Calculated properties

Compound, Symmetry, Functional, Strongest infrared line [cm-1], Strongest infrared line's intensity [km/mol], Total infrared intensity [km/mol], Highest polar longitudinal frequency [cm-1]
silver metagermanate, "P2_12_12_1, No. 19", r²SCAN, 742, 408, 2695, 815
strontium lanthanum tungsten oxide Sr2LaWO6, "C2/m, No. 12", r2SCAN+U and HSE06, 467, 1933, 11267, 707